First-principles data

| Formula | Symmetry | Functional | Remark | Result |
|---|---|---|---|---|
| monoclinic Sc2Ta | C2/m, No. 12 | r²SCAN | - | average Bader charge of Sc 1.04 e; average Bader charge of Ta -2.08 e |
| rhombohedral Ca3PuO6 | R-3, No. 148 | r²SCAN+U | - | calculated Eg^dir 1.48 eV; calculated band gap with SOC 1.31 eV |
| monoclinic W2O2Te3Se4Cl8 | Cc, No. 9 | r²SCAN+U+rVV10 | - | effective electron mass in the c direction 0.92 m_e; electron effective mass m* parallel to the reciprocal axis a* 12 m_e; electron m* (∥ b) 18 m_e |
| cubic Ba2ScSnO6 | Fm-3m, No. 225 | r²SCAN | - | Ba 5d partial density of states at the Fermi level per eV per Ba atom 0.041; Sc 3d partial density of states at the Fermi level per eV per Sc atom 0.019; Sn 5s partial density of states at the Fermi level per eV per Sn atom 0.00; Sn 5p partial density of states at the Fermi level per eV per Sn atom 0.016; O 2p partial density of states at the Fermi level per eV per O atom 0.85 |
| monoclinic Mg2MnTi2S6 | C2/m, No. 12 | r²SCAN | - | plasma frequency 1.38 eV; root-mean-square Fermi velocity 2.27 ×10⁵ m/s; ρλ 61.0 ×10⁻¹⁶ Ω m²; lowest plasma frequency ωp 0.21 eV; highest plasma frequency ωp in any direction 1.75 eV; ρλ product along the best axis 41.0 ×10⁻¹⁶ Ω m² |
| monoclinic AgHg(CO3)2 | C2/c, No. 15 | r²SCAN | - | average Bader volume per Ag atom 16.6 Å³; average Bader volume per Hg atom 18.6 Å³; average Bader volume per C atom 3.2 Å³; average Bader volume per O atom 13.3 Å³ |
| tetragonal Ca2Pt4InSi3 | P-4m2, No. 115 | r²SCAN | - | real permittivity ε′ at 633 nm -9.0; imaginary part of the relative permittivity at 633 nm 14 |
| monoclinic CsAuSe3 | C2/c, No. 15 | r²SCAN+rVV10 | - | density-of-states mass of conduction electrons 0.40 m_e; Nc at 300 K 6.3e+18 per cm³; energy separation to the next conduction band 0.53 eV; effective hole mass 0.75 m_e; hole DOS effective mass 1.2 m_e; Nv at 300 K 3.1e+19 per cm³ |
| Sc2Te3 | R-3m | r²SCAN+rVV10 shifted to the HSE06 gap | - | calculated absorption onset relative to the band gap 0.81 eV; direct absorption onset at α = 10 μm⁻¹ 2.04 eV; absorption coefficient at 589 nm from direct transitions 11 per μm; η_max of an ideal 0.5 μm thick solar cell (direct transitions only) 11.9 % |
| rhombohedral Rb3Sc3HfS8 | R-3m, No. 166 | r²SCAN+rVV10 | - | average Bader charge of Rb 0.81 e; average Bader charge of Sc 1.89 e; average Bader charge of Hf 2.27 e; average Bader charge of S -1.30 e |
| trigonal SrSnTeO6 | P312, No. 149 | r²SCAN | - | electron mass m* in the basal (ab) plane 0.41 m_e; effective electron mass in the c direction 0.57 m_e |
| K3TbDy2O6 | C2/m | r²SCAN | 4f levels left out | E above hull 0.0 meV atom⁻¹; ρ_calc 6.00 g/cm^3 |
| tetragonal Y5MgZn4 | P4/mmm, No. 123 | r²SCAN | - | reflectivity (450 nm) 50 %; reflectivity (550 nm) 52 %; reflectivity (633 nm) 51 %; reflectivity (650 nm) 51 % |
| orthorhombic CsGdZnTeSe2 | Cmcm, No. 63 | r²SCAN+rVV10 | - | effective electron mass in the c direction 12 m_e; electron effective mass me* along the a direction 26 m_e |
| MnNi9In2 | P4/mmm | r²SCAN | - | Mn local moment 3.54 μB |
| rhombohedral Ta2W4Mo | R-3m, No. 166 | r²SCAN | - | maximum ρλ over the transport axes 12.9 ×10⁻¹⁶ Ω m² |